First-principles data

## B-niobium(V) oxide (space group C2/c, no. 15), Hf substitutional on Nb (Hf_{Nb})
DD-RSH-CAM results
Δr(Hf) from the lattice site, q = +1: 0.15 angstrom